| Formula | Space group | System | measured | Theory | Result |
|---|---|---|---|---|---|
| SrCdBiH | R-3m | - | - | DFT-r2SCAN | volume 26.4 Å³ per atom |
| Ba₂BiSb₂ | Immm, #71 | wavelength: 1550, thickness: 10 | - | PBEsol, from the optical spectrum | plasma energy of the free electrons 3.59 eV |
| SrCaPb2S4 | P4mm | - | - | DFT-r2SCAN | hole mass in the heaviest direction 6.82 mₑ; holes' distance to the next band at their edge 0.17 eV; electrons' least distance to the next band, among the states near their edge 0.07 eV; holes' least distance to the next band, among the states near their edge 0.07 eV; distance from the electrons' edge to the other spin's 0.00 eV; distance from the holes' edge to the other spin's 0.00 eV |
| HfZrB₂ | R3m, #160 | - | - | DFT-r2SCAN | volume 13.6 Å³ per atom |
| Sc₃BeAl₃Ge₂ | P6̄2m, #189 | - | - | DFT-r2SCAN | density 4.05 g/cm³; energy above competing phases 17 meV/atom; cohesive energy 4.44 eV/atom; states at Fermi level 0.38 per eV per atom |
| NaLaBiSb | P4/nmm | - | - | r2SCAN+rVV10 | volume 30.3 Å³ per atom |
| HgAs2O6 | P-31m | - | - | r2SCAN+rVV10 | formation energy -1.21 eV per atom |
| NaLaCu₂Sb₂ | P6̄m2, #187 | - | - | DFT-r2SCAN | energy above competing phases 49 meV/atom; states at Fermi level 0.19 per eV per atom |
| CsBrF | I4/mmm, #139 | - | - | DFT-r2SCAN | electronic permittivity by r2SCAN 2.84 |
| KBi(IO3)4 | P21212 | - | - | r2SCAN+rVV10 | magnetic moment 0.00 μB per atom |
| ScAlF6 | P312 | - | - | DFT-HSE06 | theoretical band gap 9.22 eV |
| NaSbF₆ | P312, #149 | - | NaSbF6 (Fm-3m): formation enthalpy -2060 kJ/mol (298 K) | DFT-PBEsol | formation energy -2.51 eV per atom |
| Na₂RhGaH₆ | Fm3̄m, #225 | - | - | DFT-r2SCAN | magnetic moment 0.00 μB per atom |
| half-Heusler ThPtSn | - | - | - | DFT-r2SCAN | electronic permittivity 21.94; lowest optical vibration at Γ 108 cm⁻¹; top vibration frequency 143 cm⁻¹ |
| RbCu3Br2Cl2 | C2 | - | - | DFT-r2SCAN | change of the mean refractive index with pressure 68.57 10⁻³ per GPa; largest acousto-optic figure of merit for longitudinal sound 122.87 10⁻¹⁵ s³/kg; largest Brillouin figure n⁷p²/ρv 1004.2 10⁻⁹ m² s/kg |
| Li₂Ni₂TiO₅ | C2/m, #12 | - | - | derived from harmonic phonons (r2SCAN+U, with PBEsol+U's Born charges) | harmonic heat capacity per volume at 298 K by r2SCAN+U 3.60 MJ/(m³·K) |